DFT results

Task: estimate the optB86b-vdW on r2SCAN geometries result for Hf vacancy (Vac(Hf)) diffusion in cubic hafnium(III) nitride (HfN) (Fm-3m, No. 225) (self-diffusion, chemical potential range limited by elemental solids or spontaneous vacancy formation, neighboring compounds on the phase diagram disregarded) (remark: the same calculation in r2SCAN missed its lab check; diffusion in real samples may be far faster).
Answer: activation energy of diffusion with equilibrium vacancies, Hf-rich 6.43 eV and activation energy of diffusion with equilibrium vacancies, N-rich 4.77 eV

Q: What does r2SCAN give for Ru migration by the vacancy mechanism in Nb2N (P-31m) (on Nb's site, paired with a vacancy of Nb, rich limits set by the pure elements or spontaneous vacancies, ignoring other compounds) (remark: this method missed its lab check; a structure wasn't relaxed in its final electronic state; diffusion in real samples may be far faster)?
A: The activation energy of diffusion with equilibrium vacancies, Nb-rich is 5.30 eV and the activation energy of diffusion with equilibrium vacancies, N-rich is 3.72 eV.

Q: What does r2SCAN give for vacancy-mediated Au diffusion in tetragonal moly disilicide (MoSi₂) (I4/mmm, No. 139) (at a Si lattice site with a paired Si vacancy, rich limits bounded by the pure elements or by spontaneously forming vacancies, no competing compounds included) (remark: this method missed its lab check; may not be converged with the cell's size; diffusion in real samples may be far faster)?
A: The activation energy of diffusion with equilibrium vacancies, Mo-rich is 2.66 eV and the activation energy of diffusion with equilibrium vacancies, Si-rich is 3.36 eV.

Task: estimate the optB86b-vdW on r2SCAN geometries result for vacancy-mediated Na diffusion in tetragonal copper dialuminide (CuAl₂) (I4/mcm, No. 140) (at an Al lattice site with a paired Al vacancy, rich limits bounded by the pure elements or by spontaneously forming vacancies, no competing compounds included) (remark: the same calculation in r2SCAN missed its lab check; an upper bound; diffusion in real samples may be far faster).
Answer: activation energy of diffusion with equilibrium vacancies, Cu-rich 1.54 eV and activation energy of diffusion with equilibrium vacancies, Al-rich 1.78 eV

Task: estimate the optB86b-vdW on r2SCAN geometries result for Ru migration by the vacancy mechanism in NiAl (Pm-3m) (on Ni's site, paired with a vacancy of Ni, rich limits set by the pure elements or spontaneous vacancies, ignoring other compounds) (remark: the same calculation in r2SCAN missed its lab check; diffusion in real samples may be far faster).
Answer: activation energy of diffusion with equilibrium vacancies, Ni-rich 4.32 eV and activation energy of diffusion with equilibrium vacancies, Al-rich 3.26 eV

Task: estimate the r2SCAN result for vacancy-mediated Ag diffusion in orthorhombic nickel monosilicide (NiSi) (Pnma, No. 62) (Ni sublattice, paired with V_Ni, lattice parameters b < a < c, rich limits at the elemental references or the onset of spontaneous vacancy formation, other compounds not considered) (remark: this method missed its lab check; an upper bound; diffusion in real samples may be far faster).
Answer: activation energy of diffusion with equilibrium vacancies, Ni-rich 4.47 eV and activation energy of diffusion with equilibrium vacancies, Si-rich 3.52 eV

Q: What does PBEsol on r2SCAN geometries give for vacancy-mediated Ru diffusion in cubic zirconium(III) nitride (ZrN) (Fm-3m, No. 225) (at a N lattice site with a paired N vacancy, rich limits bounded by the pure elements or by spontaneously forming vacancies, no competing compounds included) (remark: the same calculation in r2SCAN missed its lab check; diffusion in real samples may be far faster)?
A: The activation energy of diffusion with equilibrium vacancies, Zr-rich is 3.05 eV and the activation energy of diffusion with equilibrium vacancies, N-rich is 6.02 eV.

Task: estimate the PBEsol on r2SCAN geometries result for vacancy-mediated Pt diffusion in hexagonal pentatitanium trisilicide (Ti₅Si₃) (P6₃/mcm, No. 193) (at a Ti lattice site with a paired Ti vacancy, rich limits bounded by the pure elements or by spontaneously forming vacancies, no competing compounds included) (remark: the same calculation in r2SCAN missed its lab check; a lower electronic state may exist; diffusion in real samples may be far faster).
Answer: activation energy of diffusion with equilibrium vacancies, Ti-rich 5.30 eV and activation energy of diffusion with equilibrium vacancies, Si-rich 3.95 eV

Task: estimate the PBEsol on r2SCAN geometries result for vacancy-mediated Ni diffusion in cubic tantalum(IV) carbide (TaC) (Fm-3m, No. 225) (at a C lattice site with a paired C vacancy, rich limits bounded by the pure elements or by spontaneously forming vacancies, no competing compounds included) (remark: the same calculation in r2SCAN missed its lab check; diffusion in real samples may be far faster).
Answer: activation energy of diffusion with equilibrium vacancies, Ta-rich 2.70 eV and activation energy of diffusion with equilibrium vacancies, C-rich 3.13 eV

Q: What does PBEsol on r2SCAN geometries give for vacancy-mediated Ni diffusion in hexagonal tantalum disilicide (TaSi₂) (P6₂22, No. 180) (at a Ta lattice site with a paired Ta vacancy, rich limits bounded by the pure elements or by spontaneously forming vacancies, no competing compounds included) (remark: the same calculation in r2SCAN missed its lab check; an upper bound; diffusion in real samples may be far faster)?
A: The activation energy of diffusion with equilibrium vacancies, Ta-rich is 8.40 eV and the activation energy of diffusion with equilibrium vacancies, Si-rich is 6.65 eV.

Q: What does optB86b-vdW on r2SCAN geometries give for vacancy-mediated Co diffusion in cubic TiRu (Pm-3m, No. 221) (at a Ru lattice site with a paired Ru vacancy, rich limits bounded by the pure elements or by spontaneously forming vacancies, no competing compounds included) (remark: the same calculation in r2SCAN missed its lab check; an upper bound; diffusion in real samples may be far faster)?
A: The activation energy of diffusion with equilibrium vacancies, Ru-rich is 6.58 eV and the activation energy of diffusion with equilibrium vacancies, Ti-rich is 5.05 eV.

Task: estimate the r2SCAN result for Al vacancy (Vac(Al)) diffusion in hexagonal AlTi₂N (P6₃/mmc, No. 194) (matrix self-diffusion) (remark: this method missed its lab check; diffusion in real samples may be far faster).
Answer: activation energy of diffusion with equilibrium vacancies, referenced to bulk Al 4.05 eV

Q: What does r2SCAN give for Ni migration by the vacancy mechanism in Cu (Fm-3m) (on Cu's site, paired with a vacancy of Cu) (remark: this method missed its lab check on differences between solutes)?
A: The activation energy for diffusion including vacancy formation, thermal equilibrium vacancies is 2.31 eV and the activation energy for diffusion with a frozen-in vacancy concentration is 1.15 eV.

Task: estimate the r2SCAN result for Ta migration by the vacancy mechanism in Ta4N3 (I4/mmm) (an ordered alloy, self-diffusion, rich limits set by the pure elements or spontaneous vacancies, ignoring other compounds) (remark: this method missed its lab check; diffusion in real samples may be far faster).
Answer: activation energy of diffusion with equilibrium vacancies, Ta-rich 3.95 eV and activation energy of diffusion with equilibrium vacancies, N-rich 3.67 eV

Q: What does PBEsol on r2SCAN geometries give for Ag migration by the vacancy mechanism in TiAl3 (I4/mmm) (on Al's site, paired with a vacancy of Al, rich limits set by the pure elements or spontaneous vacancies, ignoring other compounds) (remark: the same calculation in r2SCAN missed its lab check; diffusion in real samples may be far faster)?
A: The activation energy of diffusion with equilibrium vacancies, Ti-rich is 2.87 eV and the activation energy of diffusion with equilibrium vacancies, Al-rich is 3.41 eV.

Q: What does RPBE on r2SCAN geometries give for vacancy-mediated Ti diffusion in hexagonal zirconium (Zr) (P6₃/mmc, No. 194) (substitutional on the Zr site, paired with V_Zr) (remark: the same calculation in r2SCAN missed its lab check on differences between solutes)?
A: The activation energy for diffusion including vacancy formation, thermal equilibrium vacancies is 2.88 eV and the activation energy for diffusion with a frozen-in vacancy concentration is 0.83 eV.